First-principles data

formula, space group, functional, bulk modulus [GPa]
tetragonal LiCuGa2S4, I-42m, r2SCAN, 68